Ag6GaSb (space group Pmm2) by SevenNet-l3i5 (machine-learned potential) => formation energy per atom 0.0 eV per atom
FeCoPd (space group Imm2) by PET-OMat-S (machine-learned potential) => formation energy per atom 0.0 eV per atom
Ga4HfO8 (space group C2/m) by DFT-PBEsol => average of the 6 shortest interatomic distances from the Hf site 2.063 angstrom
ordered AlAs0.5Sb0.5 (space group P-4m2), under uniaxial strain of +1% in the [110] direction by PET-MAD-S 1.6 (machine-learned potential) => strain energy 0.513 meV/atom, uniaxial tensile stress (negative in compression) 0.616 GPa